DFT results

At the r2SCAN+rVV10 level, the 8-formula-unit anatase TiO₂ supercell with 5 Ge substituted for Ti (single SQS, zero stress, space group P2) (remark: not checked against measurements) shows an effective coordination number of Ge of 6, a largest germanium shift from the ideal position of 0.04 angstrom and a largest oxygen shift from the ideal position of 0.06 angstrom.
At the r2SCAN level, an O atom (bonded to 1 In, 1 Ga and 2 Zn; 2.23 Å from the defect) at an O vacancy holding two H (charge 0; as two H on metals; the missing O was bonded to 1 Ga and 3 Zn; nearest metals Zn at 1.7 Å, Zn at 1.9 Å, Zn at 1.9 Å, Ga at 2.4 Å and In at 3.5 Å) in a-InGaZnO (In:Ga:Zn = 1:2:1) (remark: such values missed their lab check; a learned potential made the glass; includes a lasting rearrangement of the glass) shows a nuclear quadrupole coupling constant C_Q of ¹⁷O of 3.84 MHz and an asymmetry parameter η of the electric field gradient tensor of 0.37.
At the transition-state theory on optB88-vdW//r2SCAN+rVV10 level, bis(ethylcyclopentadienyl)ruthenium adsorbed on a full inhibitor layer of bis(dimethylamino)dimethylsilane (bound by SiMe2(NMe2)2 + H* → SiC4H12N* + C2H7N; 1.4 per nm²) on Cu native-oxide surrogate, Cu₂O(100) with 5.6 bridging OH per square nanometer (1.43 nm² of surface per supercell) (remark: not checked against measurements; with estimated vibrations) shows an Arrhenius activation energy for molecular desorption (250 °C) of 0.90 eV, a base-10 logarithm of the rate constant for desorption of the intact molecule in s⁻¹ at 150 °C of 7.5, a base-10 logarithm of the rate constant for desorption of the intact molecule in s⁻¹ at 250 °C of 9.6 and a base-10 logarithm of the rate constant for desorption of the intact molecule in s⁻¹ at 350 °C of 11.0.
According to r2SCAN, zincblende Al₀.₆₇Sc₀.₃₃N with 4.17% La cation substitution (zero stress, one Al₃₀Sc₁₆La₂N₄₈ special quasirandom structure (SQS)) (remark: not checked against measurements) has a relative energy with respect to the wurtzite phase of 119.8 meV per formula unit.
According to scalar-relativistic r2SCAN, the isolated neutral Sc–Ir diatomic system (lowest electronic state found, unrestricted calculation) has a difference between the numbers of majority- and minority-spin electrons at 0.7 Å of 0.00, a difference between the numbers of majority- and minority-spin electrons at 0.8 Å of 0.00, a difference between the numbers of majority- and minority-spin electrons at 0.9 Å of 0.00, a difference between the numbers of majority- and minority-spin electrons at 1 Å of 0.00, a difference between the numbers of majority- and minority-spin electrons at 1.1 Å of 0.00 and a difference between the numbers of majority- and minority-spin electrons at 1.2 Å of 0.00.
At the rev-vdW-DF2 level, Zn(iPr)2 adsorbed on bare Cu(111) (coverage 0.67 per nm², intact) (remark: at best metastable, as a reacted form is lower in r2SCAN+rVV10) shows a shortest bond from adsorbate Zn to surface Cu of 2.50 angstrom.
According to LAK on r2SCAN geometries, an O atom (bonded to 2 In and 1 Ga; 3.16 Å from the defect) at interstitial H (charge +1; as a hydroxyl; nearest metals Zn at 2.4 Å, In at 2.5 Å, Zn at 2.6 Å, Ga at 3.3 Å and Ga at 3.7 Å) in low-density a-InGaZnO₄ (ρ = 4.75 g/cm³) (remark: such values missed their lab check; a learned potential made the glass) has a nuclear quadrupole coupling constant C_Q of ¹⁷O of 4.74 MHz.
According to r2SCAN+rVV10, layered hexagonal Al₀.₆₇Sc₀.₃₃N doped with 16.7 cat% La, held flat (+3% biaxial strain relative to the wurtzite phase's (0001) plane, one Al₂₄Sc₁₆La₈N₄₈ SQS cell) has an effective coordination number of N of 3.5 and a mean interatomic distance from N to its bonded neighbors of 2.007 angstrom.